compound; symmetry; theory; remark; energy of mixing from SrCaGe2N2 and SrCaSi2N2 in the P21/m structure [meV/atom]
Sr2Ca2SiGe3N4; Pm, No. 6; r²SCAN; doubtful: the cell and its end members may not have kept one structure; 9.964